Simulation summary

[HSE06] AlAgSr2(010) slab (#11), slab thickness = 4.7 Å: calculated band gap = 0.00 eV